First-principles data

formula; symmetry; case; theory; mean phonon thermal conductivity κ_ph at 300 K from r2SCAN (van der Waals interactions included for layered and chain compounds) [W m⁻¹ K⁻¹]; κ_lat along the lowest-conductivity axis (T = 300 K, BTE, r²SCAN) [W m⁻¹ K⁻¹]; r2SCAN Boltzmann-transport lattice thermal conductivity anisotropy (highest/lowest direction) at 300 K; average phonon linewidth-to-frequency ratio at 300 K from the Boltzmann transport equation with r2SCAN [%]; relative coherence contribution to the lattice thermal conductivity at 300 K (BTE, r2SCAN) [%]
Mg2Al2S5; P-3m1; temperature: 300; Boltzmann equation in r²SCAN+rVV10; 10.7; 1.46; 10.53; 1.30; 2.00